Computed values

According to RPBE//rev-vdW-DF2, the reaction Pt(MeCp)(CH3)3* → Pt(CH3)3* + (MeCp)* on Si-terminated PtSi(011) (axes b < a < c) (remark: this method puts whole depositions too far uphill) has a reaction energy (each species adsorbed separately) of -1.54 eV.

At the ωB97X-D3(BJ) level, gaseous SnCl2⁻ (doublet, anion of: tin dichloride) shows a zero-point energy of 0.041 eV.

According to DFT-r2SCAN, an O atom (bonded to 2 In, 1 Ga and 1 Zn; 3.38 Å from the defect) at interstitial H (charge -1; as a hydroxyl; nearest metals Zn at 2.4 Å, Zn at 2.5 Å, Zn at 2.6 Å, In at 3.3 Å and Ga at 3.4 Å) in low-density amorphous structure of InGaZnO4 at 5.53 grams per cubic centimetre (remark: such values missed their lab check; a learned potential made the glass; it may ionize in a larger cell; metals trap two of the electrons, and in HSE06 such forms are almost never as stable as charge +1; includes a lasting rearrangement of the glass) has a quadrupole coupling C_Q of ¹⁷O of 2.54 MHz and a field-gradient asymmetry η of 0.68.

At the r2SCAN+rVV10 level, a free-standing (111) slab of monoclinic (P21/c) Hf0.5Zr0.5O2 with 5 cation layers (layered Hf/Zr ordering, 6 adsorbed H2O per face, 49 Å² surface cell) (remark: this method missed its lab check) shows a surface energy (mean of both faces, relative to the crystal and free H2O at 0 K) of -0.67 J/m² and an energy change from the bare film (per H2O taken up, negative if favorable) of -1.180 eV.

According to r2SCAN+rVV10, a surface Mo atom (bonded to 10 Mo, and to 2 C of the adsorbate; level with the adsorbate-free surface's top heavy atom; one of 3 alike) beside intact adsorbed benzaldehyde on adsorbate-free Mo (110) facet (surface concentration Γ = 0.89 nm⁻²) has a shortest bond length Mo-Mo of 2.68 Å, a longest bond length Mo-Mo of 3.19 Å, a shortest bond length Mo-C (to the adsorbate) of 2.17 Å and a longest bond length Mo-C (to the adsorbate) of 2.35 Å.

At the ωB97M-V//ωB97X-D3(BJ) level, the gas-phase EI fragmentation NbH2 + e⁻ → [NbH]⁺ + H + 2e⁻ (remark: not checked against measurements) shows a thermochemical threshold energy at 0 K of 9.68 eV.

At the rev-vdW-DF2 level, CF2 adsorbed on bare Rh(111) (coverage 1.01 per nm², intact) shows a shortest bond from adsorbate C to surface Rh of 2.03 Å.

At the DFT-PBEsol level, the Σ27 (552)[1-10] symmetric tilt grain boundary in CsCl-type RuAl (remark: not checked against measurements) shows a grain boundary energy of 1.707 J/m².

At the r2SCAN+rVV10 level, trisilylamine adsorbed on fluorinated β-Ga2O3(010), with 2.9 terminal F and 8.7 bridging F per nm² (non-dissociative adsorption, θ = 0.73 nm⁻²) (remark: the surface is metastable, as it has a lower form; at best metastable, as a reacted form is lower in r2SCAN+rVV10) shows a shortest bond from adsorbate H to surface Ga of 1.78 Å, a largest change in Si-H bond length on adsorption of 0.061 Å and a largest change in Si-N bond length on adsorption of 0.027 Å.

At the r2SCAN on r2SCAN+rVV10 geometries level, an N atom (bonded to 3 F, and to Ti of the surface) of intact adsorbed NF3 on pristine (001) facet of C54-type TiSi2 (surface concentration Γ = 0.64 nm⁻²) (remark: the thin slab distorts; the surface is metastable, as it has a lower form; at best metastable, as a reacted form is lower) shows a Bader charge of N (ground state) of 0.76 e, a Bader charge of N (with the core hole, counting its charge) of 0.27 e and an adsorbate's gain of Bader electrons with the core hole (which overstates the charge transfer) of 1.12.

At the PBEsol ΔSCF on HSE06 geometries level, a Si atom (bonded to 3 O at 1.62 to 1.64 Å and 1 Si at 2.49 Å; 1.5 Å from the defect's centre; 4.9 Å into the amorphous SiO2 from the interface) at an O vacancy (charge 0; 4.4 Å into the amorphous SiO2 from the interface) in a stack of amorphous InGaZnO4 with an amorphous SiO2 overlayer (model #2) (remark: atoms' shifts narrowly missed their lab check; one small model of the interface; the frozen core made Si's shifts 12% too large in test molecules) shows a core-level Si 2p binding-energy shift (relative to the same atom without the defect) of -0.59 eV, an initial-state part of the Si 2p shift (relative to the same atom without the defect) of -0.07 eV and a final-state (screening) part of the Si 2p shift (relative to the same atom without the defect) of -0.52 eV.

At the transition-state theory on optB88-vdW//r2SCAN+rVV10 level, bis(tert-butylimido)bis(dimethylamido)molybdenum adsorbed on a full inhibitor layer of bis(dimethylamino)dimethylsilane (bound by SiMe2(NMe2)2 + H* → SiC4H12N* + C2H7N; 1.8 per nm²), less one molecule per cell, on amorphous Al2O3 with 7.2 OH per nm² (1.11 nm² cell, gas at 10 Pa) (remark: not checked against measurements; crowded by its periodic images; it binds more strongly between the inhibitors; one patch of a glass that a learned potential made; rates may be too high at low temperature; the slab has a lower form; with estimated vibrations) shows a log10 of the equilibrium fractional coverage by the intact molecule, ignoring reactions (250 °C) of -1.1.

According to ωB97M-V//ωB97X-D3(BJ), the gas-phase dissociative electron attachment e⁻ + CuCp(OH) → CuCp⁻ + OH (remark: not checked against measurements; the double hybrid and the other functionals disagree; a structure keeps a stray imaginary mode) has a thermochemical threshold energy at 0 K of 2.11 eV.

At the HSE06 (partly with r2SCAN force constants) + T-matrix and Boltzmann transport level, C substituting for Zr in monoclinic ZrO2 (space group P2_1/c) (uncharged, C shifted off its lattice site, akin to an interstitial next to a vacancy, 1E20 defects per cm³, mean over directions) (remark: the same calculation in r2SCAN missed its lab check; the host's anharmonic force constants fit less well than usual) shows a lattice thermal conductivity at 200 K of 11.8 W/(m K), a lattice thermal conductivity at 400 K of 6.72 W/(m K) and a lattice thermal conductivity at 600 K of 4.95 W/(m K).

At the DFT-PBEsol level, SrHfO3 perovskite (film orientation (001), biaxial strain +3%, space group Pnma (No. 62), pseudocubic frame with a ≤ b) (remark: the same calculation in PBEsol on the r2SCAN+rVV10 structure missed its lab check) shows an optical permittivity along a of 4.47, an optical permittivity along b of 4.47 and an optical permittivity along c of 4.40.

According to LC-ωPBE-D3(BJ)/SMD//B3LYP-D4 with no outer waters, the aqueous conversion of [Bi(CH3N5)(OH)(H2O)5]²⁺ (distorted pentagonal bipyramidal, singlet, ligand bound by 1 ring N, protonated at ring N) to [Bi(CH3N5)(OH)(H2O)4]²⁺ (pentagonal pyramidal, singlet, ligand bound by 1 ring N, protonated at ring N) (balanced by liquid water; ligand, in any protonation state: 5-aminotetrazolate) (remark: not checked against measurements) has a standard Gibbs energy change at 25 °C of -2.6 kJ/mol.

At the ωB97X-D3(BJ) level, gaseous TiF2Cl2 (name: dichlorodifluorotitanium) shows a zero-point energy of 0.213 eV, a lowest harmonic wavenumber of 126 cm-1 and a highest harmonic wavenumber of 809 cm-1.

According to r2SCAN+rVV10, N2O on fluorinated rutile TiO2(110) (5.2 terminal F and 5.2 bridging F per nm²) (non-dissociative adsorption, θ = 0.87 nm⁻²) (remark: the surface is metastable, as it has a lower form) has a net Bader charge on the adsorbate of 0.00 e and a vacuum level shift on adsorption of 0.02 eV.

According to r2SCAN+rVV10, an individual O atom on a defect-free, free-standing trigonal prismatic (1H) MoS2 monolayer (at its landing spot on the sheet) has a distance from the sheet's mid-plane of 2.93 Å, a Bader charge of O of -1.16 e, a magnetic moment in the PAW sphere of O of 0.00 μB, a shortest distance from the guest O to the sheet's S of 1.47 Å, a largest displacement of an atom of the sheet of 0.11 Å and a net spin moment of 0.00 μB.

At the DFT-PBEsol level, S substituting for Si at the metastable form of the coincidence interface of C54 TiSi2(001) with N-terminated wurtzite AlN(000-1) (one solute atom per 0.79 nm², matched at 4:9 surface cells, rotated by 0.1°, AlN strained by 2.5% and 1.9%, with a the shortest axis and c the longest) (remark: not checked against measurements; an idealized interface, with no sites tried inside the AlN; the clean interface may be only metastable; the solute relaxes over 1 Å off that site) shows a segregation energy from a substitutional site in bulk TiSi2 (negative if bound) (most stable site) of -0.33 eV.

According to LAK + a wind-force scattering model, the jump of one host Si atom into a neighboring Si vacancy in NiSi (space group Pnma) (3.16 Å jump with fractional vector -0.5, 0, 0.33) (remark: the same calculation in r2SCAN missed its lab check; its sign is often wrong in transition metals) has an electron-wind coefficient K, the wind's effective charge times the resistivity (negative if pushed along the electron flow) (current along the jump) of -40 μΩ cm.

According to r2SCAN ΔSCF on HSE06 geometries, an O atom (bonded to 3 In at 2.11 to 2.18 Å; 3.8 Å into the amorphous In2O3 from the interface) in a stack of amorphous HfO2/amorphous In2O3 heterostructure (remark: atoms' shifts narrowly missed their lab check; one small model of the interface) has a core-level O 1s binding-energy shift (relative to the mean line inside the amorphous In2O3) of -0.24 eV.

At the r2SCAN+rVV10 level, the band of the Si-O stretch of OH bonded to Si (the lower in wavenumber of 2 such; 2 modes per cell) on amorphous Si2N2O with 1.7 NH2, 3.4 OH and 3.4 NH per nm² (1.2 nm² cell) (remark: not checked against measurements; one small patch, and a learned potential made the glass) shows an infrared intensity (per cell, field normal to the surface) of 12 km/mol.

According to DFT-r2SCAN, Hf0.5Zr0.5O2 (Pbcn, SG 60) with cerium at 6.25% of cation sites (-2% biaxial strain relative to the polar phase's (001) plane, lowest-energy orientation for this phase, one Hf15Zr15Ce2O64 SQS cell) (remark: not checked against measurements) has an energy relative to the polar Pca21 film of 13.2 meV per formula unit.

According to DD-RSH-CAM, interstitial Mo in B4C (space group Cm) (remark: a lower state may be missing; less sure for a partly filled d or f shell; a charge may not be stable; this method missed its lab check) has a transition level above valence band (-2/-3) of 4.00 eV and a transition level below conduction band (-2/-3) of 0.02 eV.

According to ωB97M-V/SMD//B3LYP-D4, the third transition state in the aqueous oxidation of the Ge-Si bond of GeH(SiH3)F-SiH3 (a cluster model of SiGe) by HO2⁻ (3 further explicit waters, etchant at 1 mol/L, multistep oxidation; at this point: Ge-O forms, Ge-Si breaks, O-O breaks and H transfer) has a Ge-Si Wiberg bond order (bond to the leaving group) of 0.39, an intrinsic atomic orbital charge on the central Ge of 0.33 e, an intrinsic atomic orbital charge on the leaving Si of 0.84 e and a Ge-O Wiberg bond order (forming bond) of 0.16.

According to HSE06 (partly with r2SCAN force constants) + T-matrix and Boltzmann transport, W substituting for Ga in GaP (defect charge +1, spin moment 2 μ_B, concentration 1·10²⁰ cm⁻³, neglecting scattering by free electrons and holes) (remark: the same calculation in r2SCAN missed its lab check on dopants that give free carriers; leaves out scattering by the defect's spin or reorientation; from a small supercell, whose images affect the defect strongly) has a lattice thermal conductivity at 300 K (with only the defect's mass change) of 39.0 W/(m K).

According to r2SCAN ΔSCF on r2SCAN+rVV10 geometries, a C atom (in a molecule with no bond to the surface; bonded to H, 2 C and Hf; one of 8 alike) of intact adsorbed Hf(MeCp)2Me(OMe) on α-cristobalite SiO2(101) surface with 4.9 single silanol groups per nm² (surface concentration Γ = 0.61 nm⁻²) (remark: not checked against measurements) has a core-level C 1s binding-energy shift (relative to C bonded to H, 2 C and Hf in gaseous Hf(MeCp)2Me(OMe), 1.41, 1.42 and 2.50 Å from its heavy neighbours) of 0.13 eV, an initial-state part of the C 1s shift (relative to C bonded to H, 2 C and Hf in gaseous Hf(MeCp)2Me(OMe), 1.41, 1.42 and 2.50 Å from its heavy neighbours) of 0.62 eV and a final-state (screening) part of the C 1s shift (relative to C bonded to H, 2 C and Hf in gaseous Hf(MeCp)2Me(OMe), 1.41, 1.42 and 2.50 Å from its heavy neighbours) of -0.49 eV.

At the r2SCAN + harmonic transition-state theory level, O migration by the interstitial mechanism in ScAl (space group Pm-3m) (under 1 bar of O2, as if the solution stayed dilute and no compound formed) (remark: not checked against measurements; beyond the dilute limit, so only a formal value) shows a log10 of the permeability in atoms/(m s) (100 °C) of 53.2, a log10 of the permeability in atoms/(m s) (400 °C) of 37.5 and a log10 of the permeability in atoms/(m s) (800 °C) of 30.4.

At the r2SCAN+rVV10 on rev-vdW-DF2 geometries level, one V atom on suspended single-layer 1H-NbS2 with two vertically aligned S vacancies, one per face (remark: this method missed its lab check; noisy, as this method makes the sheet falsely magnetic) shows an energy relative to the free atom (at the transition state for passing through) of -2.42 eV and an energy relative to an adatom on the pristine sheet (at the transition state for passing through) of 2.45 eV.

According to PBE0-D3(BJ)//ωB97X-D3(BJ), the gas-phase dissociative ionization e⁻ + InMe2(NC4H8) → InMe(NC4H8) + CH3⁺ + 2 e⁻ (ligand: pyrrolidino) (remark: not checked against measurements) has a thermochemical threshold energy at 0 K of 12.63 eV.

According to rev-vdW-DF2, CH3CH(CH3)NCHCNC(CH2)CH3* + O* -> CH3CH(CH3)NCHCNC(CH2)CH2* + OH* on Ni (111) (remark: the barrier may be too low, as DFT didn't follow the whole path) has a C-H distance in the transition state (breaking bond) of 1.54 Å, a H-O distance in the transition state (forming bond) of 1.11 Å, a magnitude of the transition state's imaginary frequency (rigid slab) of 638 cm-1, a net Bader charge on the adsorbate in the transition state of -1.55 e and a zero-point correction to the forward barrier of -0.13 eV.